{"compound": "tetragonal ScSbTe", "space_group": "No. 129", "method": "r²SCAN+rVV10", "volume [Å³/atom]": 25}
{"compound": "rhombohedral CaThSe2", "space_group": "No. 160", "method": "DFT-r2SCAN", "volume [Å³/atom]": 26}
{"compound": "orthorhombic Tl8B2Se6BrCl", "space_group": "No. 38", "method": "DFT-r2SCAN", "volume [Å³/atom]": 31}
{"compound": "tetragonal NaBa2BiO", "space_group": "No. 123", "method": "r²SCAN+rVV10", "volume [Å³/atom]": 29}